Simulation summary

| crystal | space group | method | calculated band gap Eg [eV] |
|---|---|---|---|
| tetragonal NiRh8 | I4/mmm, tetragonal | r2SCAN | 0.0 |
| rhombohedral NaBaY(BO3)2 | R-3, rhombohedral | HSE06 | 5.6 |
| orthorhombic MnTa2NbS8 | Pmm2, orthorhombic | HSE06 | 0.0 |
| monoclinic Ca2TiRuO6 | P2_1/c, monoclinic | HSE06 | 0.8 |
| monoclinic HfAu4Zn | C2/m, monoclinic | r2SCAN | 0.0 |
| monoclinic Rb3NaCe2Te6 | C2/m, monoclinic | r2SCAN+rVV10 | 0.9 |
| cubic Ti2FeNi | Fm-3m, cubic | r2SCAN | 0.0 |
| monoclinic C6H8KN5O2 | C2/c, monoclinic | HSE06 | 4.8 |